| Crystal | Space group | Case | Method | Remark | Result |
|---|---|---|---|---|---|
| Mo(110), with half a layer of O in threefold hollows (2×1) | - | surface Mo atom (bonded to O and 10 Mo, and to S of the adsorbate; 1.1 Å below the adsorbate-free surface's top heavy atom) beside intact adsorbed HexSH, coverage 0.89 per nm² | r2SCAN+rVV10 | at best metastable, as a reacted form is lower | Mo-O bond distance 2.08 angstrom; smallest bond length d(Mo–Mo) 2.64 angstrom; largest bonded Mo–Mo distance 3.20 angstrom; molybdenum–sulfur bond distance to the adsorbate 2.43 angstrom |
| gas-phase reaction LaCl3(OH2) → LaCl3 + H2O | - | - | a collision-limit estimate on PBE0-D3(BJ) | not checked against measurements | log10 of the upper limit to the high-pressure-limit rate constant (s⁻¹) at 200 °C 6.6; log10 of the upper limit to the high-pressure-limit rate constant (s⁻¹) at 300 °C 8.3; log10 of the upper limit to the high-pressure-limit rate constant (s⁻¹) at 400 °C 9.5 |
| Na2CdSn | No. 194 | r2SCAN-optimized geometry | LAK | its Fermi surface is small, so slight doping could change this greatly | resistivity–mean free path product for transport along a, constant-λ approximation 265 ×10⁻¹⁶ Ω m²; ρ₀λ product along c (constant mean free path approximation) 1090 ×10⁻¹⁶ Ω m²; ρλ product (constant mean free path, from the direction-averaged conductivity) 355 ×10⁻¹⁶ Ω m² |
| Zn and Zr co-doped wurtzite AlN (12.5% and 12.5% of cation sites, respectively) | - | relaxed lattice parameters and positions (zero stress), one Al36Zn6Zr6N48 SQS, no configurational averaging | PBEsol | the same calculation in r2SCAN+rVV10 missed its lab check | basal-plane high-frequency permittivity ε∞,11, 3 ∥ c 5.43; extraordinary component of the high-frequency dielectric tensor, E ∥ c 5.74 |
| polar o-phase (Pca21) ZrO2 (111) film with 5 layers of metal ions and vacuum on both sides | - | top and bottom surfaces each with 1 adsorbed NH3 per 46 Å² cell, polar direction c | PBEsol on r2SCAN+rVV10 geometries | not checked against measurements | total energy of the corresponding bulk phase relative to the bulk m-phase (P21/c) 52.3 meV per cation |
| bare W(110) versus amorphous SiO2 with 4.1 OH per nm² | - | initial uptake of (cyclopentadienyl)trimethoxohafnium after the inhibitor acetic acid (100 Pa; a layer with a one-molecule gap in each cell wherever it stays), precursor at 10 Pa | transition-state theory on optB88-vdW//r2SCAN+rVV10 (no better than guessing on published processes) | r2SCAN+rVV10 missed its lab check on sticking probabilities; first steps on ideal surfaces, not a film's selectivity; one patch of a glass that a learned potential made; the slab has a lower form; this approach missed its lab check on selectivity; uptake on SiO2 may be too low; uptake on W(110) may be too low | log10 of the W(110)/SiO2 uptake rate ratio at 150 °C -25.6 |
| dirhodium trioxide (Rh2O3) | No. 60 | - | rev-vdW-DF2 | not checked against measurements | harmonic ΔG of formation from Rh(s) + O2(g) at 200 °C and 1 bar O2 -0.522 eV atom⁻¹; harmonic ΔG of formation from Rh(s) + O2(g) at 300 °C and 1 bar O2 -0.462 eV atom⁻¹; harmonic ΔG of formation from Rh(s) + O2(g) at 400 °C and 1 bar O2 -0.403 eV atom⁻¹ |
| β-trisilicon tetranitride | - | complex formed by substitutional B on the Si site and substitutional C on the N site, q = +2, N site (3 × Si, 1.73 Å) | r2SCAN | - | QTAIM charge of a single N atom 1.9 Å away from the defect centre -2.26 e; QTAIM charge of a single N atom 2.0 Å away from the defect centre -2.26 e; QTAIM charge of a single N atom 2.2 Å away from the defect centre -1.79 e; QTAIM charge of a single N atom 2.3 Å away from the defect centre -2.26 e; QTAIM charge of a single Si atom 2.5 Å away from the defect centre 3.01 e; QTAIM charge of a single Si atom 2.7 Å away from the defect centre 3.02 e |
| InGaZnO4 in the amorphous state | - | one H2 molecule, lowest-energy site in one cell, centered 2.01 Å from the nearest atom of the pristine glass, shortest contact H–Zn 2.00 Å | PBE0-D3(BJ) on r2SCAN+rVV10 geometries | not checked against measurements; a learned potential made the glass; for the intact gas, which may also react with the glass | incorporation energy relative to the isolated gas species (negative if bound) 0.00 eV |
| In-Ga-Zn oxide (amorphous, 3:1:1 metal atomic ratio) | - | In atom (bonded to 5 O at 2.07 to 2.22 Å), melt-quench model no. 3, without defects | HSE06 on r2SCAN geometries | such values missed their lab check, which had only other elements; a learned potential made the glass | ¹¹⁵In quadrupole coupling C_Q (eQV_zz/h) -171 MHz |
| gas-phase reaction MoCl5(py) → MoCl5 + pyridine | - | py: pyridine | ωB97M(2)//PBE0-D3(BJ) | this method missed its lab check | DH_298 (bond dissociation enthalpy) 115.7 kJ/mol |
| TiO2 in the amorphous state | - | reaction Ti-O + NH3 → Ti-NH2 + H-O of one molecule with one Ti-O bond, search over bonds of this kind, lowest result | rev-vdW-DF2 on r2SCAN+rVV10 geometries | barely checked against measurements; a learned potential made the glass; probably about 0.2 eV too low, to judge by coupled cluster on molecules; the search is unsure in glasses with a metal; the attacked bond doesn't fully break | barrier height ΔE‡ relative to the infinitely separated molecule and glass 0.67 eV |
| bare Si(001)-(2×1) surface, biaxial strain −3.0% | - | reaction AsH3(g) → AsH2* + H* (dissociative adsorption) at the two atoms of one dimer (bare Si and bare Si), 2.22 nm² supercell | transition-state theory on r2SCAN+rVV10 | this method missed its lab check on barriers | log rate (base 10, s⁻¹ per free site) with the gas at 1 Torr as the initial state, at 600 °C 4.4; log rate (base 10, s⁻¹ per free site) with the gas at 1 Torr as the initial state, at 800 °C 4.1; log rate (base 10, s⁻¹ per free site) with the gas at 1 Torr as the initial state, at 1000 °C 3.9; log10 k (s⁻¹) for barrier crossing from the adsorbed state, 400 °C 8.4; log10 k (s⁻¹) for barrier crossing from the adsorbed state, 600 °C 9.4; log10 k (s⁻¹) for barrier crossing from the adsorbed state, 800 °C 10.0 |
| Mo/o-Hf0.5Zr0.5O2/Mo stack in short circuit ((001)-oriented Pca2_1 film, (110)-oriented metal) | - | 8 cation planes thick, ordered alloy, bcc Mo strained to fit the film, abrupt single-domain model, polarization counted from cubic fluorite, with 1 O added for each outermost cation at its top interface, polarized toward the top interface, at the interface that the polarization points away from | r2SCAN+rVV10 | not checked against measurements | density of atomic contacts across the interface between film-side Hf and electrode-side Mo 12.6 per nm²; smallest interatomic separation between film-side Hf and electrode-side Mo 2.94 angstrom; average Hf(film)–Mo(electrode) contact distance 3.41 angstrom |
| Ga2O3 in the amorphous state | - | O atom (neighbours Ga at 1.83 Å (which has 4 O), Ga at 1.90 Å (5 O), Ga at 1.99 Å (5 O)), non-defective cell, melt-quench realization 2, spectrum broadened by 1 eV, photon energies calibrated using the experimental ZnO peak | r2SCAN with a full core hole | such values missed their lab check; a learned potential made the glass | O K-edge absorption onset at a cross section of 0.25 Mb 532.65 eV; centroid energy of the O K-edge absorption spectrum between 528 and 548 eV 538.94 eV; position of the 1st of 2 absorption peaks at the O K edge 534.3 eV; hν at the 2nd of 2 O K-edge absorption maxima 540.0 eV |
| chlorinated monoclinic HfO2(-111) surface at a Cl coverage of 9.2 nm⁻² | - | reaction Hf(HCOO)2* + Cl* + HCOOH(g) → Hf(HCOO)3* + HCl(g) at a top Hf atom (originally bonded to 4 O and 3 Cl), 1.31 nm² supercell | r2SCAN+rVV10 | not checked against measurements; includes the strain of a crowded layer; may include a rearrangement of the surface | ΔE_uptake of the ligand -0.26 eV |
| dehydrated a-SiO2 (strained, exposed Si sites, 1.4 free OH nm⁻²) | - | surface O atom (bonded to Si, and to Si of the adsorbate; 0.9 Å below the adsorbate-free surface's top heavy atom) beside reacted SiH3(NiPr2) (split into C6H16NSi (on O) and H (on Si)), adsorption density 0.69 nm⁻² | r2SCAN on r2SCAN+rVV10 geometries | one small patch, and a learned potential made the glass; the surface is metastable, as it has a lower form; other products may be lower | ground-state QTAIM charge of O -1.63 e; Bader charge on O in the core-hole state, including the charge of the hole -0.92 e |
| transition state of the gas-phase ligand metathesis of TiCl4 with Si2H6 yielding TiHCl3 and SiH3SiH2Cl | - | on the singlet potential energy surface | ωB97X-D3(BJ) | - | r_Si–Cl (forming bond) 2.35 angstrom; MBO(Si···Cl) for the bond being formed 0.59 |
| an isolated pair of neutral Mo and Ta atoms | - | lowest electronic state found, spin-unrestricted | scalar-relativistic r2SCAN | - | expectation value of S² at a separation of 0.8 Å 0.76; expectation value of S² at a separation of 0.9 Å 0.75; expectation value of S² at a separation of 1 Å 0.75; expectation value of S² at a separation of 1.1 Å 0.75; expectation value of S² at a separation of 1.2 Å 0.75; expectation value of S² at a separation of 1.3 Å 0.75 |
| cubic In2O3 (space group Ia-3) in which H replaces 2.08% of the O atoms (9.5×10²⁰ cm⁻³) | - | periodically repeated neutral dopants, lattice constants fixed at the undoped r2SCAN values, no SOC | LAK on r2SCAN geometries | not checked against measurements | electron Fermi energy referenced to the conduction band edge 0.995 eV |
| polar orthorhombic (space group No. 29) Hf0.5Zr0.5O2 co-substituted with La (3.12% of cation sites) and Y (3.12% of cation sites) plus compensating O-site vacancies (1.56% of O sites) | - | mechanically free, single SQS configuration Hf15Zr15LaYO63, uniform polarization flip, spacer layers turn polar and polar layers turn into spacers | r2SCAN+rVV10 | the band's highest image may be no saddle; another path to the same state is lower | volume per cation site (TS) 36.61 Å^3; computed electronic band gap (at the transition state) 3.96 eV |
| gas-phase dissociative ionization e⁻ + GaCl2(OtBu) → GaCl2 + OtBu⁺ (rearranged) + 2 e⁻ | - | - | B2GP-PLYP-D3(BJ)//ωB97X-D3(BJ) | not checked against measurements | 0 K thermochemical threshold energy 9.69 eV |
| the reaction SiClOC(CH3)(CHC(CH3)(O))* → acac* + SiCl* on Si-terminated IrSi(011) (axes b < a < c) | - | acac: acetylacetonate | rev-vdW-DF2 | not checked against measurements | ΔrE for separately adsorbed species 0.76 eV |
| water-solvated Si(OSiH3)(SiH3)2-SiH3 | - | reactant, before attack at the bond written as a dash | B3LYP-D4/C-PCM | - | Si–Si_LG distance (LG: leaving group) 2.354 angstrom |
| the gas-phase reaction Cu(hfac)(PH3) → Cu(hfac) + PH3 | - | hfac: hexafluoroacetylacetonato | a collision-limit estimate on ωB97M-V//PBE0-D3(BJ) | not checked against measurements | log10 of the upper limit to the high-pressure-limit rate constant (s⁻¹) at 200 °C 1.0; log10 of the upper limit to the high-pressure-limit rate constant (s⁻¹) at 300 °C 3.7; log10 of the upper limit to the high-pressure-limit rate constant (s⁻¹) at 400 °C 5.6 |
| V_N in an a-HfO2 stack with TiN(001) electrodes on both sides and 5.2 excess O/nm² | - | located in the electrode at a distance of 4.3 Å from interface #1, CN = 6 (Ti), areal concentration 8.6×10¹³ cm⁻² | LAK | one site in one model; includes another atom's leaving its site; includes a wider rearrangement of the stack; not checked against measurements | defect formation energy at the electrode Fermi level, referenced to N2 molecules 2.38 eV |
| CCCC(CF2)O* → CCCC(CF)O* + F* on the Al-terminated θ-CuAl2(001) surface | - | - | harmonic transition-state theory on optB88-vdW//rev-vdW-DF2 | the same calculation in rev-vdW-DF2 missed its lab check on barriers; the surface itself rearranges | log10 of the reverse rate constant in s⁻¹ at 300 °C, per site at unit coverages -5.9 |
| copper (Cu) | No. 225 | Al-Mn complex formed by replacing two Cu atoms with one Al and one Mn, 108-atom host supercell | PBEsol on rescaled r2SCAN geometries | not checked against measurements; only an order of magnitude, with no vibrational entropy | log₁₀ Keq for the pairing reaction X + Y ⇌ XY at 100 °C (dilute limit, concentrations normalized per host atom) 1.7; log₁₀ Keq for the pairing reaction X + Y ⇌ XY at 400 °C (dilute limit, concentrations normalized per host atom) 1.6 |
| bare W(110) | - | ordered monolayer of the carboxylic acid C12H24O2 (R-COOH → RCOO* + ½ H2, R = undecyl), 4.72 molecules per nm², 1 per cell | optB88-vdW on rev-vdW-DF2 geometries | not checked against measurements; noisy by about 0.05 eV | WF of the uncoated surface 5.07 eV |
| HfSiO4 | I41/amd | Ti on Si's site | r2SCAN with HSE06 band edges | this method missed its lab check on levels | zero-phonon transition energy for hole capture by the q = -1 defect 5.73 eV; relaxation energy for hole capture in charge state -1 0.96 eV; average phonon energy for hole capture in charge state -1 91 meV; HR factor S, lower limit (h⁺ capture, charge state -1) 10.5; classical barrier for nonradiative hole capture in charge state -1 5.92 eV; full width at half maximum of the emission band at 300 K for hole capture at charge -1 0.72 eV |
| Mg and Zr co-doped wurtzite AlN (25% and 25% of cation sites, respectively) | - | stress-free, one Al24Mg12Zr12N48 SQS, homogeneous ferroelectric reversal along the path through the layered-hexagonal nonpolar reference | LDA | not checked against measurements | ferroelectric switching energy barrier 18.9 meV per formula unit; end-point energy difference of the switching path (final minus initial) at fixed dopant arrangement -3.2 meV per formula unit; ½ΔP on switching, c-axis component 94.2 μC cm⁻² |
| rhombohedral diantimony tritelluride | - | substitutional Cr on the Sb site | r2SCAN+rVV10 with HSE06 band edges | a further charge may be stable; this method missed its lab check | only stable charge state q 0.00 e |